Calculated properties

Task: estimate the r2SCAN+U+rVV10 result for Cr5 O16 P4 [P-1].
Answer: bulk modulus 92 GPa

Task: estimate the r2SCAN+U+rVV10 result for Cr1 Er1 O3 [Pnma].
Answer: bulk modulus 220 GPa

Q: What does r2SCAN+rVV10 give for Bi16 Ge16 Tc1 Te47 [P1]?
A: The bulk modulus is 23 GPa.

Task: estimate the r2SCAN result for C16 Pt1 Si15 [Cm].
Answer: bulk modulus 224 GPa

Task: estimate the r2SCAN+rVV10 result for InSbS4 [P2/m].
Answer: bulk modulus 35 GPa

Task: estimate the r2SCAN result for Na1 O3 Pa1 [Pm-3m].
Answer: bulk modulus 144 GPa

Task: estimate the r2SCAN+rVV10 result for Cl1 K3 O1 [Pnma].
Answer: bulk modulus 25 GPa

Task: estimate the r2SCAN result for Mg1 Ni27 Si26 [Pm-3m].
Answer: bulk modulus 195 GPa